Calculated properties

Q: What does r2SCAN+rVV10 give for K2HgNpCl6 (R3)?
A: The volume is 35 Å³/atom.